Simulation summary

Cu (Fm-3m), randomly placed Ti atoms on Cu sites, 12.0 per 100 lattice sites | PBEsol | typical Ti–Ti NN distance: 2.70 Å | typical distance d(Ti–Cu) to the closest Cu atom: 2.55 Å | typical Cu–Cu NN distance: 2.50 Å